First-principles data

formula; symmetry; system; theory; result
ZrPtZn₅(001); P4/mmm; ZrZn termination above 2 Zn; r2SCAN; E_vac − EF 3.40 eV
Cu₂ZnSiTeS₃; Cm; aluminum incorporated on the silicon sublattice, under the most favorable growth conditions for the defect; r2SCAN with HSE06 band edges; formation energy ΔEf with the Fermi level at the center of the bandgap 0.09 eV